## monoclinic CdSbS2Br (C2/m), +1.5% uniaxial strain along [100]
r²SCAN results
lowest zone-center optical phonon frequency (negative if imaginary): 31.15 1/cm
average high-frequency dielectric constant: 7.180
n_avg (long-wavelength limit, mean over directions): 2.679

## BiLaO3 (R3c), at 2.5 GPa
PBE results
unit-cell parameter a: 6.259 Å
length of lattice vector c: 14.93 Å
mass density: 7.788 g/cm3
average nearest-neighbor distance ⟨dNN⟩: 2.306 Å
⟨dNN⟩ (La site, 6-fold coordination): 2.440 Å

## orthorhombic HfZr2TiO8 (C222)
HSEsol results
calculated electronic band gap: 4.56 eV

## rutile TaO2
LDA results
D(E) averaged from about 0.2 eV below to about 0.2 eV above EF: 0.404 states/eV per atom